r2SCAN meta-GGA run on MnFeCo2 [P4/mmm], (100) surface, ending in MnFe over 2 Co finished: work function = 3.68 eV
r2SCAN meta-GGA run on (010)-oriented ordered Zr₀.₅Ti₀.₅ surface [Amm2], terminated by Zr over Zr and 2 Ti finished: work function = 3.03 eV
r2SCAN meta-GGA run on Ti3Rh5 [Pbam], (010) surface, ending in Rh over Ti finished: work function = 4.25 eV
r2SCAN meta-GGA run on NiP [Cmc21], (001) surface, ending in P over Ni finished: work function = 5.05 eV